crystal  symmetry  system  method  remark  result
Ag1 Pd12 Y3  P4/mmm, no. 123  neutral point defect V_Y (site 1 of 2), 32-site supercell  GGA-PBEsol  -  density of states within about 0.4 eV of the Fermi level 0.864 states/eV per atom
xifengite (Fe5Si3)  -  point defect Li_Si, 1 of 12 replaced  HSE  -  density of states within about 0.4 eV of the Fermi level 0.259 states/eV per atom; spin polarisation near the Fermi level -28.33 %; net spin moment of the cell 46.74 μB; largest spin moment on one atom 3.109 μB
Pd3 Ru3 Ta2  Pmmm, no. 47  point defect Zn_Pd (next to 2 Pd, 6 Ru and 4 Ta), 1 of 12 replaced  optPBE-vdW  -  density of states within about 0.4 eV of the Fermi level 0.759 states/eV per atom
B2 PdCu  Pm-3m  Hf substituting for Cu, 6.25% Hf  r²SCAN  doubtful: the average over energy may be far from the value at the Fermi level itself, and can even change the other way  density of states within about 0.4 eV of the Fermi level 0.423 states/eV per atom
Mg3LaAl8  P3m1  Ge substituting for Al (site 1 of 4), 4.17% Ge  r²SCAN  -  density of states within about 0.4 eV of the Fermi level 0.394 states/eV per atom
cubic Nb3Sn  -  point defect Pd_Sn, 1 of 8 replaced  HSE  -  density of states within about 0.4 eV of the Fermi level 0.855 states/eV per atom
As2 In1 Sr2  Cc, no. 9  -  HSE  -  density of states within about 0.4 eV of the Fermi level 0.205 states/eV per atom
Al1 V3  Pm-3n, no. 223  -  r²SCAN  -  density of states within about 0.4 eV of the Fermi level 1.196 states/eV per atom; spin polarisation near the Fermi level -14.32 %; largest spin moment on one atom 0.470 μB
Ge2 Ni4 Si2 Zr3  C2/m, no. 12  neutral point defect Ni_Ge, 33-site supercell  r²SCAN  -  density of states within about 0.4 eV of the Fermi level 0.478 states/eV per atom
Rh3 Sn5 Y2  Cmc2_1, no. 36  point defect Cd_Sn (site 2 of 5), 10% Cd-doped  r²SCAN  -  density of states within about 0.4 eV of the Fermi level 0.477 states/eV per atom
Al3 Ba1 Cu6 Eu2  C2/m, no. 12  -  HSE  -  density of states within about 0.4 eV of the Fermi level 0.437 states/eV per atom; spin polarisation near the Fermi level -0.48 %; largest spin moment on one atom 6.982 μB; energy of mixing from BaCu2Al and EuCu2Al in the R-3m structure 5.670 meV/atom
Rh  Fm-3m, no. 225  -  rev-vdW-DF2  -  density of states within about 0.4 eV of the Fermi level 1.411 states/eV per atom